Relaxed structures from a DFT study of interstitial H near the interface of Al2O3 on In0.5Ga0.5As(110)

They can include metastable forms and reference structures, such as a clean host or a free molecule. Learned potentials proposed many of the starting structures, and made any amorphous part.

A periodic cell (Al120As108Ga60H9In48O180, charge +1), relaxed in HSE06:
525
Lattice="11.849 12.4576 0 -11.849 12.4576 0 0.4713 -0.3127 30.4117" pbc="T T T"
As 1.658 4.147 0.15
As 1.636 8.226 0.192
As -4.479 8.255 0.174
As 7.365 8.255 0.179
As 1.644 16.528 0.169
As 1.632 12.413 0.317
As -10.22 12.491 0.318
As -4.035 16.588 0.428
As 7.829 16.588 0.43
Ga 3.114 6.2 0.491
Ga 3.231 18.399 0.512
Ga -2.764 14.358 0.639
Ga 9.094 14.355 0.64
As 1.919 20.673 0.609
Ga -2.934 6.448 0.656
Ga -2.891 10.02 0.72
Ga 8.944 10.022 0.713
Ga -2.957 18.898 0.655
Ga 2.745 10.282 0.834
As -4.086 12.275 0.834
As 7.765 12.275 0.836
Ga -9.01 10.487 0.904
Ga 2.777 14.498 0.893
Ga -9.054 14.601 0.879
H -3.252 12.286 2.102
H 8.586 12.293 2.112
In 0.247 4.139 2.366
In 0.292 8.217 2.445
In 0.244 16.57 2.399
In -5.743 8.205 2.467
In 6.075 8.21 2.477
In -11.656 12.376 2.529
In 0.181 12.351 2.507
In -5.714 16.631 2.508
In 6.167 16.592 2.518
As -1.34 2.039 2.626
As -1.395 6.2 2.557
As 4.455 6.168 2.585
As -1.385 10.236 2.639
As 4.426 10.254 2.615
As -1.346 14.482 2.626
As -7.364 14.58 2.638
As 4.485 14.566 2.635
As -1.42 18.621 2.562
As 4.491 18.605 2.616
In 0.186 20.672 2.629
As -1.401 22.732 2.636
As -7.38 10.272 2.675
In -5.954 12.423 2.726
In 5.865 12.386 2.708
As 1.706 4.122 4.585
Ga -2.79 6.183 4.639
As -4.202 8.238 4.597
As 1.75 8.217 4.625
As 7.644 8.24 4.592
As -10.106 12.405 4.647
As 1.738 12.392 4.629
As -4.179 16.558 4.629
As 1.709 16.563 4.602
As 7.69 16.557 4.637
Ga 3.143 6.155 4.666
Ga -8.766 10.32 4.74
Ga -2.832 10.309 4.661
Ga 3.086 10.3 4.701
Ga 9.001 10.314 4.673
As -4.215 12.405 4.691
As 7.616 12.401 4.678
Ga -8.766 14.52 4.709
Ga -2.821 14.481 4.657
Ga 3.085 14.495 4.708
Ga 9.028 14.468 4.656
Ga -2.813 18.635 4.654
Ga 3.14 18.588 4.686
As 1.77 20.673 4.689
As -1.462 2.018 6.724
In 0.129 4.098 6.681
As -1.462 6.173 6.723
As 4.476 6.164 6.734
In -5.775 8.234 6.703
In 0.129 8.246 6.681
In 6.07 8.236 6.7
As -7.358 10.323 6.749
As -1.46 10.33 6.711
As 4.482 10.32 6.728
In -11.714 12.408 6.72
In 0.139 12.405 6.705
As -1.461 14.473 6.724
In 6.082 16.546 6.724
In -5.775 16.554 6.723
In 0.126 16.553 6.696
As -1.465 18.628 6.727
As 4.483 18.616 6.741
In 0.121 20.703 6.729
As -1.462 22.79 6.715
In -5.785 12.418 6.791
In 6.059 12.409 6.788
As -7.388 14.489 6.764
As 4.462 14.486 6.764
As 1.7 4.101 8.782
Ga -2.823 6.17 8.809
Ga 3.075 6.173 8.776
As -4.184 8.248 8.781
As 7.662 8.248 8.78
As 1.71 8.252 8.765
Ga -8.761 10.324 8.789
Ga -2.826 10.332 8.782
Ga 3.087 10.321 8.773
Ga 9.019 10.331 8.786
As -10.128 12.403 8.796
As -4.191 12.411 8.85
As 1.72 12.402 8.789
As 7.656 12.41 8.847
Ga -8.775 14.491 8.833
Ga -2.821 14.48 8.811
Ga 3.075 14.486 8.833
Ga 9.028 14.478 8.812
As -4.192 16.549 8.807
As 7.659 16.549 8.81
As 1.703 16.557 8.789
Ga -2.828 18.627 8.813
Ga 3.077 18.627 8.785
As 1.716 20.709 8.792
As 4.464 6.17 10.813
As -7.36 10.328 10.809
As -1.479 10.335 10.844
As 4.486 10.328 10.799
As 4.468 18.627 10.819
As -1.48 22.793 10.847
In 0.13 -0.049 10.882
As -1.47 2.028 10.889
In 0.134 4.092 10.893
As -1.46 6.173 10.887
In -5.79 8.238 10.855
In 6.056 8.238 10.853
In 0.129 8.261 10.859
In -5.809 12.429 10.92
In 0.131 12.408 10.877
In 6.039 12.426 10.918
As -7.41 14.488 10.909
As -1.469 14.485 10.887
As 4.44 14.487 10.909
In 0.133 16.549 10.897
In 6.052 16.548 10.887
In -5.799 16.551 10.884
As -1.461 18.63 10.89
In 0.126 20.719 10.88
Ga 3.11 6.178 12.868
As 1.756 8.264 12.903
Ga -8.688 10.327 12.876
Ga 3.161 10.326 12.869
Ga -2.935 10.354 12.852
Ga 8.912 10.354 12.853
As -10.097 12.374 12.942
As 1.751 12.374 12.939
Ga 3.112 18.635 12.873
As 1.758 20.721 12.917
As 1.764 4.097 12.951
Ga -2.852 6.172 12.953
As -4.238 8.232 12.957
As 7.609 8.232 12.955
As -4.263 12.448 13.02
As 7.584 12.447 13.019
Ga -8.74 14.461 13.019
Ga -2.869 14.489 12.951
Ga 3.11 14.46 13.02
Ga 8.98 14.489 12.955
As -4.245 16.569 12.992
As 1.765 16.554 12.953
As 7.605 16.569 12.995
Ga -2.855 18.63 12.953
As -1.391 2.058 14.949
In 0.095 8.327 14.932
As -1.58 10.295 14.86
As -7.265 10.398 14.886
As 4.581 10.398 14.881
In -0.001 12.349 14.882
In 11.846 12.349 14.883
As -1.389 14.516 14.943
In 0.093 20.786 14.942
As -1.581 22.753 14.861
In 0.191 4.11 15.033
As -1.417 6.178 14.989
As 4.375 6.173 14.979
In -5.848 8.219 15.044
In 6 8.221 15.043
In 0.191 16.569 15.033
As -1.417 18.636 14.988
As 4.376 18.628 14.984
In -5.862 16.551 15.086
In 5.991 16.55 15.092
As -7.396 14.461 15.152
As 4.453 14.462 15.154
In -5.615 12.459 15.316
In 6.232 12.458 15.315
Ga 2.603 6.454 16.695
Ga -8.832 10.301 16.741
Ga 3.016 10.299 16.738
Ga 2.603 18.912 16.698
Ga -2.918 10.278 16.933
Ga 8.928 10.28 16.933
As -10.228 12.368 16.917
As 1.62 12.366 16.919
As -3.964 16.336 16.944
As 7.89 16.334 16.95
Ga -2.839 6.054 17
Ga -9.049 14.492 17.02
Ga 2.8 14.488 17.022
Ga -2.842 18.513 16.996
As 1.367 8.483 17.141
As 1.368 20.943 17.148
As -4.279 8.091 17.169
As 7.568 8.092 17.169
Ga -2.331 14.296 17.222
Ga 9.526 14.291 17.235
As 1.479 4.253 17.324
As 1.478 16.71 17.325
As -4.031 12.461 17.441
As 7.815 12.461 17.442
H -7.884 10.406 18.011
H 3.965 10.401 18.007
H -4.733 16.444 18.242
H 7.119 16.447 18.247
O 3.577 6.634 18.332
O -1.521 9.969 18.297
O 3.579 19.091 18.334
O -1.523 22.431 18.297
O -1.094 2.787 18.433
O -1.1 15.235 18.427
O -1.897 5.532 18.842
O -1.899 17.985 18.837
O -8.459 13.907 18.896
O 3.391 13.905 18.899
Al -0.562 16.842 19.038
Al -0.556 4.395 19.052
O -1.394 12.899 19.075
O 10.454 12.907 19.067
O -6.875 16.516 19.139
O 4.975 16.515 19.141
Al -0.865 11.318 19.218
Al 10.98 11.324 19.217
Al -9.757 12.594 19.283
Al 2.094 12.589 19.286
Al 3.786 5.279 19.404
Al 3.787 17.736 19.407
Al 3.857 7.843 19.576
Al -4.816 8.438 19.616
Al 7.033 8.437 19.618
O -6.69 9.022 19.585
O 5.16 9.019 19.585
Al 3.857 20.302 19.577
Al -2.118 9.091 19.734
O -3.807 9.864 19.693
O 8.042 9.864 19.695
O 0.795 11.162 19.73
Al -2.118 21.55 19.732
O 0.792 23.625 19.73
Al -0.705 1.797 19.946
O -3.096 7.65 19.871
Al -0.702 14.249 19.944
O -3.095 20.107 19.868
Al -7.835 15.135 19.99
Al 4.015 15.133 19.993
O -5.587 11.561 20.07
O 6.262 11.559 20.073
O 2.775 4.078 20.233
Al -2.857 6.017 20.248
O 2.776 16.533 20.234
Al -2.857 18.474 20.242
O 1.092 1.356 20.261
Al -6.999 10.61 20.331
Al 4.851 10.606 20.334
O -8.653 11.279 20.255
O 3.197 11.274 20.255
O 1.094 13.808 20.265
O 0.724 5.711 20.429
O 2.295 8.364 20.351
O 5.928 14.749 20.418
O -5.92 14.751 20.415
Al -5.62 16.468 20.398
Al 6.231 16.465 20.398
O 0.733 18.176 20.434
O 2.297 20.827 20.351
O -4.509 5.374 20.536
O 4.519 6.495 20.519
Al 1.887 10.101 20.541
O -4.509 17.832 20.534
O 4.517 18.953 20.522
Al 1.886 22.564 20.538
O -0.923 3.596 20.712
O -0.575 8.523 20.683
O -0.915 16.051 20.703
O -0.576 20.981 20.683
O -1.785 10.716 20.775
O 10.063 10.72 20.774
Al -3.753 11.192 20.767
Al 8.091 11.19 20.77
Al -5.536 13.128 20.758
Al 6.308 13.125 20.763
Al 0.789 7.393 20.907
Al 0.792 19.856 20.907
O -3.809 12.973 21.116
O 8.035 12.972 21.119
O -5.159 7.939 21.391
O 6.692 7.939 21.393
Al 1.656 4.616 21.49
Al 1.659 17.074 21.489
Al 5.93 6.315 21.604
Al 5.931 18.771 21.601
O -1.184 13.657 21.697
O 10.659 13.656 21.694
O -8.312 14.591 21.671
O 3.538 14.592 21.676
Al 1.843 1.785 21.783
Al 1.845 14.24 21.787
O -2.025 5.921 21.865
O -6.412 16.953 21.918
O 5.438 16.952 21.917
O -2.02 18.377 21.856
Al -0.674 9.934 21.981
Al -0.676 22.394 21.979
O -6.876 10.187 22.108
O 4.971 10.18 22.108
O -6.604 12.87 22.082
O 5.235 12.864 22.082
Al -1.637 4.188 22.228
O 1.182 9.954 22.155
Al -2.841 13.859 22.232
Al 9.003 13.861 22.233
Al -1.63 16.645 22.218
O 1.18 22.412 22.152
O -4.101 10.48 22.399
O 7.747 10.477 22.402
O 1.13 3.199 22.514
Al 6.446 9.247 22.547
Al -5.401 9.251 22.54
O 1.132 15.656 22.515
O -3.103 15.594 22.602
O 8.739 15.594 22.609
O 2.614 5.432 22.723
O 0.567 7.081 22.72
O 2.617 17.888 22.726
O 0.569 19.545 22.721
Al -1.222 7.145 22.995
O -10.445 12.96 22.953
O 1.408 12.962 22.964
Al -7.036 14.428 22.986
Al 4.812 14.422 22.994
Al -1.223 19.604 22.986
Al -0.387 12.873 23.058
Al 11.458 12.875 23.054
O 5.185 6.585 23.171
O -1.43 8.872 23.195
Al -7.092 11.607 23.239
Al 4.752 11.599 23.239
O 5.189 19.038 23.171
O -1.431 21.331 23.193
Al 4.31 5.023 23.332
O -0.816 11.235 23.298
O 11.037 11.236 23.299
Al 4.314 17.477 23.332
O -0.722 4.376 23.712
Al 1.955 9.659 23.718
O -2.916 12.89 23.715
O 8.932 12.89 23.714
O -0.721 16.834 23.706
Al 1.953 22.118 23.713
O 2.881 8.177 23.833
O 2.885 20.639 23.829
Al 1.956 6.615 23.915
Al -3.9 11.381 23.95
Al 7.945 11.385 23.95
O -5.403 14.43 23.885
O 6.44 14.419 23.891
Al 1.958 19.077 23.91
O -7.58 15.868 24.041
O 4.267 15.868 24.044
O -8.661 10.9 24.124
O 3.196 10.893 24.132
Al -4.247 15.758 24.102
Al 7.589 15.75 24.111
O -5.719 8.725 24.171
O 6.127 8.723 24.179
O -5.598 11.692 24.2
O 6.246 11.681 24.196
O -7.765 13.191 24.154
O 4.083 13.189 24.163
Al 0.461 2.987 24.288
Al 0.461 15.446 24.285
O -0.674 1.552 24.367
Al 4.516 7.641 24.399
O -0.671 14.01 24.369
Al 4.521 20.101 24.389
Al -9.508 13.016 24.47
Al 2.34 13.024 24.486
O -1.731 6.697 24.614
Al -1.136 10.037 24.601
O -1.738 19.151 24.602
Al -1.136 22.495 24.599
O -4.917 17.204 24.656
O 6.914 17.194 24.667
O 3.589 6.022 24.908
O 0.691 9.688 24.916
O 3.585 18.489 24.913
O 0.691 22.136 24.917
O 2.054 2.229 24.956
O -2.988 10.276 24.96
O 8.867 10.285 24.956
O 2.054 14.695 24.967
Al -5.83 13.152 25.25
Al -2.343 13.737 25.222
Al 9.503 13.736 25.221
Al -0.626 17.787 25.242
Al -0.62 5.328 25.251
Al 5.994 13.126 25.267
O -3.03 15.372 25.347
O 8.814 15.369 25.349
O 0.899 6.389 25.389
O 0.894 18.855 25.383
Al -8.163 15.237 25.568
Al 3.69 15.243 25.575
O 0.235 3.834 25.846
O 0.233 16.3 25.842
Al -5.294 8.496 25.883
Al 6.541 8.495 25.895
Al -8.543 11.022 25.96
Al 3.315 11.024 25.967
O -9.811 12.253 26.024
O 2.053 12.26 26.04
O -4.136 12.934 25.958
O 7.707 12.923 25.956
O -4.328 6.999 26.064
Al -2.579 7.019 26.144
O -7.026 8.158 26.107
O 4.811 8.165 26.119
O -4.338 19.456 26.069
Al -2.591 19.473 26.128
O -6.94 11.425 26.311
O 4.917 11.464 26.312
O -6.843 14.246 26.332
O 5.006 14.257 26.34
Al -5.009 17.753 26.286
Al 6.84 17.759 26.293
O -1.082 10.31 26.379
O -1.079 22.759 26.382
Al 3.774 5.606 26.636
Al 3.775 18.075 26.64
O 2.988 3.979 26.729
O 2.99 16.449 26.734
O -1.651 18.108 26.747
O -1.657 5.637 26.75
O 2.516 9.709 26.822
Al 0.651 9.943 26.768
Al -2.873 10.088 26.781
Al 8.97 10.095 26.772
O 2.514 22.159 26.817
Al 0.651 22.399 26.767
O -4.72 9.799 26.918
O 7.128 9.809 26.912
O -1.767 13.869 26.873
O 10.08 13.86 26.872
O 5.362 5.422 27.073
Al 1.177 6.81 27.133
Al 8.973 15.496 27.15
O 5.364 17.909 27.085
Al 1.172 19.263 27.117
Al 1.316 3.664 27.235
Al -2.878 15.49 27.151
Al 1.316 16.12 27.225
O -2.403 8.357 27.272
O -2.411 20.816 27.252
O 2.892 6.958 27.429
Al 3.731 8.561 27.508
O -4.132 16.745 27.482
O 7.717 16.749 27.486
O 2.886 19.427 27.452
Al 3.748 21.02 27.473
O 0.3 8.269 27.578
O 0.313 20.723 27.615
Al -6.104 10.709 27.683
Al 5.748 10.725 27.682
Al -3.944 12.784 27.718
Al 7.911 12.788 27.716
O 0.937 1.972 27.809
Al -10.098 12.78 27.785
Al 1.757 12.78 27.811
O 0.939 14.438 27.815
O 0.739 5.26 27.94
O 0.744 17.719 27.942
O -2.785 11.459 27.97
O 0.497 11.461 27.953
O 9.066 11.456 27.97
O 0.505 23.909 27.957
Al -6.9 13.643 28.072
Al 4.955 13.659 28.081
Al -0.77 1.848 28.229
O -8.471 12.992 28.24
Al -0.769 14.309 28.23
O -1.453 3.496 28.304
Al -0.996 5.198 28.333
O -5.578 12.311 28.289
O 6.277 12.323 28.295
O 3.382 13.019 28.26
O -3.812 14.429 28.275
O 8.043 14.432 28.274
O -1.453 15.959 28.303
Al -0.996 17.659 28.329
O -7.121 9.552 28.48
O 4.738 9.568 28.472
Al -1.188 8.244 28.605
Al -1.222 20.699 28.589
Al -1.132 11.475 28.764
Al 10.718 11.47 28.76
Al -4.908 15.754 28.85
Al 6.955 15.756 28.857
O -6.424 14.995 29.023
O 5.433 15.014 29.028
O -1.34 6.593 29.337
O -1.326 19.057 29.336
O -1.272 9.805 29.472
O -1.154 13.161 29.489
O 10.703 13.153 29.487
O -1.265 22.254 29.469
H 4.685 18.291 29.724
H 4.661 5.889 29.754
H 1.468 20.522 29.833
